DFT results

α-cristobalite SiO2(101) with 4.9 single silanols per nm², band of the skeletal bend at SiH bonded to two N and O (mixed with the skeletal bend at N bonded to two C, Hf and Si; one mode per cell) at the reacting site after the step Hf-O-H* + SiH(NMe2)3 → Hf-O-SiH(NMe2)2* + HNMe2 (earlier: HfCl4 binds at O-H and loses Cl as HCl, then H2O replaces the grafted group's Cl with OH, releasing HCl (three times)), 1.6 nm² cell by GGA-PBEsol (remark: not checked against measurements; the product may have lower forms; rough, from few k-points) => infrared intensity (per cell, summed over both in-plane directions) 5.8 km/mol